gas-phase reaction AlCl2Br → AlClBr + Cl by a collision-limit estimate on CCSD(T)//PBE0-D3(BJ) (remark: not checked against measurements) => log10 of an upper bound on the high-pressure rate constant in s⁻¹ (200 °C) -35.5, log10 of an upper bound on the high-pressure rate constant in s⁻¹ (300 °C) -26.3, log10 of an upper bound on the high-pressure rate constant in s⁻¹ (400 °C) -19.9
gas-phase reaction RhCp(CO)(PH3) → RhCp(PH3) + CO by a collision-limit estimate on r2SCAN-D4//PBE0-D3(BJ) (remark: not checked against measurements; a species has a lower, rearranged form) => log10 of an upper bound on the high-pressure rate constant in s⁻¹ (200 °C) -10.1, log10 of an upper bound on the high-pressure rate constant in s⁻¹ (300 °C) -5.1, log10 of an upper bound on the high-pressure rate constant in s⁻¹ (400 °C) -1.6
gas-phase reaction GeCl3(NHEt) → GeCl3 + NHEt by a collision-limit estimate on ωB97M(2)//PBE0-D3(BJ) (remark: not checked against measurements) => log10 of an upper bound on the high-pressure rate constant in s⁻¹ (200 °C) -17.9, log10 of an upper bound on the high-pressure rate constant in s⁻¹ (300 °C) -11.4, log10 of an upper bound on the high-pressure rate constant in s⁻¹ (400 °C) -6.8
gas-phase reaction SiMe3(OEt) → SiMe3 + OEt by a collision-limit estimate on CCSD(T)//PBE0-D3(BJ) (remark: not checked against measurements) => log10 of an upper bound on the high-pressure rate constant in s⁻¹ (200 °C) -35.1, log10 of an upper bound on the high-pressure rate constant in s⁻¹ (300 °C) -25.5, log10 of an upper bound on the high-pressure rate constant in s⁻¹ (400 °C) -18.8
gas-phase reaction CoCl2(PMe3) → CoCl2 + PMe3 by a collision-limit estimate on ωB97M-V//PBE0-D3(BJ) (remark: not checked against measurements; a ground state's spin is unsure) => log10 of an upper bound on the high-pressure rate constant in s⁻¹ (200 °C) 3.6, log10 of an upper bound on the high-pressure rate constant in s⁻¹ (300 °C) 5.9, log10 of an upper bound on the high-pressure rate constant in s⁻¹ (400 °C) 7.5
the gas-phase reaction AgCl(C2Me2) → AgCl + butyne, C2Me2: 2-butyne, butyne: 2-butyne by a collision-limit estimate on CCSD(T)//PBE0-D3(BJ) (remark: not checked against measurements) => log10 of an upper bound on the high-pressure rate constant in s⁻¹ (200 °C) 3.8, log10 of an upper bound on the high-pressure rate constant in s⁻¹ (300 °C) 6.1, log10 of an upper bound on the high-pressure rate constant in s⁻¹ (400 °C) 7.7
the gas-phase reaction In(OH)3 → In(OH)2 + OH by a collision-limit estimate on CCSD(T)//PBE0-D3(BJ) (remark: not checked against measurements) => log10 of an upper bound on the high-pressure rate constant in s⁻¹ (200 °C) -20.5, log10 of an upper bound on the high-pressure rate constant in s⁻¹ (300 °C) -13.8, log10 of an upper bound on the high-pressure rate constant in s⁻¹ (400 °C) -9.1
gas-phase reaction ZnMeBr → ZnMe + Br by a collision-limit estimate on ωB97M(2)//PBE0-D3(BJ) (remark: not checked against measurements) => log10 of an upper bound on the high-pressure rate constant in s⁻¹ (200 °C) -28.2, log10 of an upper bound on the high-pressure rate constant in s⁻¹ (300 °C) -20.4, log10 of an upper bound on the high-pressure rate constant in s⁻¹ (400 °C) -14.9